First-principles data

Within r2SCAN meta-GGA, an O atom (bonded to 4 Zn; 3.07 Å from the defect) at an O vacancy with one H 3.8 Å away (charge -1; as H on metal; the missing O was bonded to 1 In, 1 Ga and 2 Zn; the metals nearest to the vacant site are Zn at 1.6 Å, In at 1.6 Å, Zn at 2.1 Å, Zn at 2.4 Å and Ga at 2.9 Å) in In-Ga-Zn oxide (amorphous, 1:1:4 metal atomic ratio) (remark: such values missed their lab check; a learned potential made the glass; it may ionize in a larger cell; metals trap two of the electrons, and in HSE06 such forms are almost never as stable as charge +1) is found to have a ¹⁷O quadrupole coupling constant (C_Q) of -2.48 MHz and an EFG asymmetry parameter η of 0.79.
An O atom (bonded to 1 In, 1 Ga and 1 Zn; 2.94 Å from the defect) at interstitial H (charge -1; as a hydroxyl; nearest metals Zn at 2.3 Å, Zn at 2.5 Å, Ga at 2.6 Å, Ga at 2.6 Å and Zn at 2.7 Å) in In-Ga-Zn oxide (amorphous, 1:3:6 metal atomic ratio) was studied in HSE06 on r²SCAN geometries (remark: such values missed their lab check; a learned potential made the glass; it may ionize in a larger cell; metals trap two of the electrons, and in HSE06 such forms are almost never as stable as charge +1), where its ¹⁷O quadrupole coupling constant (C_Q) equals 5.68 MHz.
An O atom (bonded to 2 In and 1 Ga; 3.64 Å from the defect) at interstitial H (charge -1; as H on metal; nearest metals In at 1.8 Å, Ga at 2.5 Å, Ga at 2.8 Å, Ga at 2.9 Å and Ga at 3.0 Å) in amorphous indium-gallium oxide (2:1 In:Ga) was studied in HSE06 on r²SCAN geometries (remark: such values missed their lab check; a learned potential made the glass; usually not the lowest form at this charge; includes a lasting rearrangement of the glass), where its ¹⁷O quadrupole coupling constant (C_Q) equals 5.36 MHz.
An O atom (neighbours Ga at 2.09 Å (which has 5 O), In at 2.15 Å (5 O), In at 2.18 Å (6 O), In at 2.23 Å (6 O); 2.95 Å from the defect) at interstitial H (charge -1; as H on metal; nearest metals In at 1.9 Å, In at 2.0 Å, Ga at 3.2 Å, Ga at 3.2 Å and In at 3.5 Å) in amorphous indium-gallium oxide (1:2 In:Ga) was studied in HSE06 on r²SCAN geometries (remark: such values missed their lab check; a learned potential made the glass; usually not the lowest form at this charge; includes a lasting rearrangement of the glass), where its ¹⁷O quadrupole coupling constant (C_Q) equals 2.54 MHz and its EFG asymmetry parameter η equals 0.86.